According to HSE, a neutral Se vacancy (VSe) in triclinic Ca₂Mn₂O₂SSe [P1] (supercell of 32 atoms) has a calculated widest gap in the density of states around EF of 2.338 eV, a calculated energy gap between occupied and unoccupied states of 2.338 eV, a total spin moment per cell of 0.000 Bohr magnetons and a maximum local spin moment of 4.153 Bohr magnetons.
According to HSE12s, a neutral Be vacancy (VBe) in tetragonal BeCdSe₂ [I4̄2d] (supercell of 32 atoms) has a calculated widest gap in the density of states around EF of 2.590 eV and a calculated energy gap between occupied and unoccupied states of 0.000 eV.
According to HSE, Zr substituting for Gd in GdCuO2 [P63/mmc] (1 in 8) (remark: doubtful: the run may have ended in a false, metastable or unconverged electronic or spin state) has a calculated widest gap in the density of states around EF of 3.201 eV, a calculated energy gap between occupied and unoccupied states of 0.000 eV and a total spin moment per cell of 49.5 Bohr magnetons.
At the r2SCAN50 level, a neutral S vacancy (VS) (site 1 of 4) in trigonal GeS₇Sb₄ [P3̄m1] (supercell of 36 atoms) shows a calculated widest gap in the density of states around EF of 2.757 eV and a calculated energy gap between occupied and unoccupied states of 2.757 eV.
At the GGA-PBEsol level, monoclinic Mg₂SeTe₃Zn₂ [Pm] shows a calculated widest gap in the density of states around EF of 0.754 eV and a calculated energy gap between occupied and unoccupied states of 0.754 eV.
At the GW (G0W0 from PBEsol) level, orthorhombic silver thioarsenate (Ag₃AsS₄) [Pmn2₁] (remark: doubtful) shows a calculated widest gap in the density of states around EF of 0.959 eV.
According to PBEsol+D3, triclinic Al₂GaPSb₂ [P1] has a calculated widest gap in the density of states around EF of 0.202 eV and a calculated energy gap between occupied and unoccupied states of 0.202 eV.
According to HSE12s, Cu substituting for Zn (site 1 of 2) in CdHgZnSe3 [P3m1] (1 in 6) (remark: doubtful: a hybrid seldom loses a moment, so this one has probably kept a false state from its start) has a calculated widest gap in the density of states around EF of 0.940 eV, a calculated energy gap between occupied and unoccupied states of 0.000 eV, a total spin moment per cell of 0.015 Bohr magnetons and a maximum local spin moment of 0.044 Bohr magnetons.